orthorhombic Na₆BiTeF (Cmcm, orthorhombic)
functional: r²SCAN
net magnetic moment: 0.00 μB/atom

orthorhombic RbClO₄ (Pnma, orthorhombic)
functional: r²SCAN
net magnetic moment: 0.00 μB/atom